Simulation summary

compound  symmetry  case  functional  remark  result
2H-WS2  -  Al interstitial (Al_i), in the growth that favours it most  r2SCAN+rVV10 with HSE06 band edges  further charges may be stable  formation energy with Fermi level at valence band top (charge +3) 1.96 eV; formation energy with Fermi level at valence band top (charge +2) 2.00 eV; formation energy with Fermi level at valence band top (charge +1) 2.40 eV; formation energy with Fermi level at valence band top (charge 0) 3.90 eV
LaPS4  I41/acd  Cl at the S position (Cl_S), site 32g at 0.1 0.11 0.0, in the growth that favours it most  r2SCAN+rVV10 with HSE06 band edges  -  formation energy with Fermi level at valence band top (charge +1) -0.56 eV; formation energy with Fermi level at valence band top (charge 0) 1.39 eV; formation energy with Fermi level at valence band top (charge -1) 3.41 eV